DFT results

DFT (r2SCAN) run on potassium tetrafluoroborate (Pnma) finished: heat of formation = -3.2 eV per atom; vs measured: formation enthalpy -1881.5 kJ/mol (298 K)
r2SCAN+U run on potassium silver chromium oxide K3AgCrO5 (Cmcm) finished: net spin moment = 0.0 μ_B/atom
DFT (r2SCAN) run on rubidium copper fluoride RbCuF4 (P4/mmm) finished: site magnetic moment (max.) = 1.06 Bohr magnetons, saturation magnetization = 0.00 T, ferromagnetic stabilization energy relative to the lowest competing magnetic order = -286 meV per magnetic atom
DFT (r2SCAN) run on Lu2TaO4(AsO4) (I-4m2) finished: net spin moment = 0.0 μ_B/atom